We ran DFT (PBEsol) on Mg4Zr4Pd3AuIn4 (#215) and found that its optical reflectivity at a wavelength of 589 nm is 46.81 %, its index of refraction at 589 nm is 2.873, its imaginary part of the refractive index at 589 nm is 2.570, its index of refraction at 193 nm is 1.231 and its imaginary part of the refractive index at 193 nm is 2.503.
When Cr3CN (Cmcm) is calculated with r2SCAN meta-GGA, the optical reflectivity at a wavelength of 589 nm is 63.47 %, the index of refraction at 589 nm is 2.772, the imaginary part of the refractive index at 589 nm is 4.015, the index of refraction at 193 nm is 1.968 and the imaginary part of the refractive index at 193 nm is 2.496.
We ran DFT (PBEsol) on a K atom occupying a Sr lattice site in SrAu4In (#216) (25% K doping) (remark: doubtful: the k-mesh, or the interpolation on it, may be too coarse) and found that its optical reflectivity at a wavelength of 589 nm is 67.29 %, its index of refraction at 589 nm is 1.841 and its imaginary part of the refractive index at 589 nm is 3.800.
We ran r2SCAN+rVV10 on Ca3SnGe5P6 (#8) and found that its optical reflectivity at a wavelength of 589 nm is 44.15 %, its index of refraction at 589 nm is 4.471, its imaginary part of the refractive index at 589 nm is 1.445, its index of refraction at 193 nm is 0.654 and its imaginary part of the refractive index at 193 nm is 2.346.
We ran r2SCAN meta-GGA on BaIrO3 (#186) and found that its optical reflectivity at a wavelength of 589 nm is 12.42 %, its index of refraction at 589 nm is 2.087, its imaginary part of the refractive index at 589 nm is 0.047 and its index of refraction at 193 nm is 1.844.
We ran G0W0+BSE on SrGe2O5 (#2) and found that its optical reflectivity at a wavelength of 589 nm is 9.475 % and its index of refraction at 589 nm is 1.889.
We ran revTPSS on Ti2PtAl3 (P63/mmc) (remark: doubtful) and found that its optical reflectivity at a wavelength of 589 nm is 53.97 %, its index of refraction at 589 nm is 2.920, its imaginary part of the refractive index at 589 nm is 3.163, its index of refraction at 193 nm is 1.387 and its imaginary part of the refractive index at 193 nm is 2.495.
We ran SOGGA on Ti3Nb3Pt2 (#155) and found that its optical reflectivity at a wavelength of 589 nm is 70.97 %, its index of refraction at 589 nm is 3.201, its imaginary part of the refractive index at 589 nm is 5.143, its index of refraction at 193 nm is 1.301 and its imaginary part of the refractive index at 193 nm is 2.643.
When InGa4BAs6 (Pm) is calculated with DFT (PBEsol), the optical reflectivity at a wavelength of 589 nm is 41.51 %, the index of refraction at 589 nm is 4.302, the imaginary part of the refractive index at 589 nm is 1.143, the index of refraction at 193 nm is 1.118 and the imaginary part of the refractive index at 193 nm is 2.600.
We ran DFT (PBEsol) on NiCdF6 (R-3) (remark: doubtful: two programs disagree under PBEsol) and found that its optical reflectivity at a wavelength of 589 nm is 18.29 %, its index of refraction at 589 nm is 2.295 and its imaginary part of the refractive index at 589 nm is 0.614.
We ran HSE06+BSE on RbAlSe2 (#15) and found that its optical reflectivity at a wavelength of 589 nm is 14.20 % and its index of refraction at 589 nm is 2.210.
When Ba4SnS5 (#87) is calculated with ωB97X (remark: doubtful), the optical reflectivity at a wavelength of 589 nm is 10.77 % and the imaginary part of the refractive index at 589 nm is 0.000.
We ran mTASK on CdHg3S4 (#221) and found that its optical reflectivity at a wavelength of 589 nm is 26.10 %, its index of refraction at 589 nm is 3.072, its index of refraction at 193 nm is 1.261 and its imaginary part of the refractive index at 193 nm is 1.811.
We ran G0W0+BSE on Sr3Ta2O8 (R-3m) and found that its optical reflectivity at a wavelength of 589 nm is 9.504 % and its index of refraction at 589 nm is 1.891.
We ran r2SCAN0 on Ca3NiMnO6 (#167) (remark: not the ground state) and found that its optical reflectivity at a wavelength of 589 nm is 10.79 %, its index of refraction at 589 nm is 1.978, its imaginary part of the refractive index at 589 nm is 0.000, its index of refraction at 193 nm is 2.708 and its imaginary part of the refractive index at 193 nm is 0.434.
We ran DFT (PBEsol) on Sc4NiPt3Cu4Sn4 (#215) and found that its optical reflectivity at a wavelength of 589 nm is 55.79 %, its imaginary part of the refractive index at 589 nm is 3.222, its index of refraction at 193 nm is 1.532 and its imaginary part of the refractive index at 193 nm is 2.451.